Computed values

Calculations on the (10-10) surface of Na6OTe2 (P-3m1) (17.6 Å film) with r²SCAN+D4 yield a calculated band gap of 1.74 eV.
With HSE, we obtain for In4Na4As3P (P1) a calculated band gap of 0.77 eV.
Calculations on a (001)-oriented surface of Pt4Ti (Imma) (14.0 Å slab) with HSE yield a calculated band gap of 0.00 eV.
Calculations on the (100) surface of ScRu4Sn3 (I4/mmm) (9.0 Å film) with r²SCAN yield a calculated band gap of 0.00 eV.
Calculations on a (110)-oriented surface of ZnNiCoTi (F-43m) (10.2 Å slab) with HSE yield a calculated band gap of 0.00 eV.
Calculations on the (010) surface of Sc6SiSe5 (C2/m) (5.7 Å film) with HSE yield a calculated band gap of 0.00 eV.
Calculations on a (100)-oriented surface of Pb3O4 (red lead) (Pbam) (6.8 Å slab) with HSE yield a calculated band gap of 2.74 eV. When bulk Pb3O4 (red lead, P42/mbc) is measured, the band gap is 2.25 eV.
With HSE, we obtain for a (100)-oriented surface of InCuAg3 (Pnma) (3.5 Å slab) a calculated band gap of 0.00 eV.
Calculations on the (010) surface of InAl4As3Sb2 (Cm) (4.2 Å film) with HSE12 yield a calculated band gap of 2.50 eV.
With DFT-LDA, we obtain for a (0001)-oriented surface of Al4Co3 (R-3m) (12.8 Å slab) a calculated band gap of 0.00 eV.
With HSE, we obtain for the (100) surface of CuAl2AsSe2 (I-4m2) (9.9 Å film) a calculated band gap of 0.00 eV.
Calculations on a (11-20) film of KRhF6 (about 8 Å thick, with Cl for the outermost F) with r²SCAN (remark: doubtful: a missing or small moment may come from starting with too little spin, or none) yield a calculated band gap of 0.28 eV.
With HSE, we obtain for a (100) film of MgSnN2 (magnesium tin nitride) (t_film ≈ 9 Å, surface ∥ parent {10-10}_hex, Si replacing the outermost Sn) a calculated band gap of 2.00 eV.
Calculations on the (100) surface of MgTaRh2 (I4/mmm) (4.2 Å film) with PBEsol+DMFT yield a calculated band gap of 0.00 eV.
With HISS, we obtain for Sc8BiSbTe6 (Fmm2) a calculated band gap of 0.00 eV.
Calculations on a (010)-oriented surface of Sr3As2 (strontium arsenide) (Immm) (11.9 Å slab) with HSE yield a calculated band gap of 0.79 eV.
With GGA-PBEsol, we obtain for PtV3Zr2 (P63/mmc) a calculated band gap of 0.00 eV.
With HSEsol+SOC, we obtain for a (110)-oriented surface of Y2CaSe4 (Imma) (11.6 Å slab) a calculated band gap of 2.33 eV.
Calculations on a (11-20)-oriented surface of PbGeTeO6 (P312) (7.7 Å slab) with GGA-PBEsol yield a calculated band gap of 2.24 eV.
With mTASK, we obtain for a (110)-oriented surface of InCuAgY (F-43m) (4.8 Å slab) a calculated band gap of 0.00 eV.
With HLE16, we obtain for a sheet of AlPSiS (P3m1) (2-layer slab) a calculated band gap of 1.63 eV.
With HSE12, we obtain for a (010)-oriented surface of Al2Ca3Si2 (Immm) (11.1 Å slab) a calculated band gap of 0.00 eV.
Calculations on a (001)-oriented surface of ZnAgPd3 (C2/m) (21.1 Å slab) with GGA-PBEsol yield a calculated band gap of 0.00 eV.
With HISS, we obtain for a (010)-oriented surface of ordered Sr0.2Ca0.8O (C2/m) (3.4 Å slab) a calculated band gap of 3.94 eV.
With MS-PBEl, we obtain for a (11-20)-oriented surface of AlGa2Pt2 (P-3m1) (12.7 Å slab) a calculated band gap of 0.00 eV.
Calculations on Ga2Pu (Fd-3m) with HSE yield a calculated band gap of 0.00 eV.
With HSE, we obtain for a (110)-oriented surface of IrRuTaMg (F-43m) (19.8 Å slab) a calculated band gap of 0.00 eV.
With N12, we obtain for TaNb2W8 (C2/m) a calculated band gap of 0.00 eV.
Calculations on a (100)-oriented surface of HfCu2S3 (P21/m) (12.1 Å slab) with HSE12s+SOC yield a calculated band gap of 1.59 eV.
With r²SCAN, we obtain for the (001) surface of BaMgAg (Pnma) (13.5 Å film) a calculated band gap of 0.00 eV.
With sX-LDA, we obtain for a (100)-oriented surface of ordered AlP0.5As0.5 (Pca21) (13.6 Å slab) a calculated band gap of 1.59 eV.
With HSE, we obtain for a (001) film of SrMg2Ag (about 13 Å thick) a calculated band gap of 0.00 eV.